{"formula": "monoclinic hafnium dioxide", "sg": "P21/c", "case": "pair made of a substitutional S impurity at the O site and a substitutional Sn impurity at the Hf site, charge +1, spin 1/2, on the O site with 3 Hf at a mean 2.08 Å, about C1 symmetry, nucleus: S with 1 Sn at 2.33 Å, 2 O at 2.37 to 2.61 Å and 3 Hf at 2.48 to 2.88 Å, part of the defect and with the most spin", "xc": "PBEsol on HSE06 geometries", "remark": "this charge is never the stable one; the isotropic part lacks core polarization", "isotropic ³³S hyperfine coupling a [MHz]": 27.9, "axial ³³S hyperfine coupling b (A∥ = a + 2b) [MHz]": 46.1}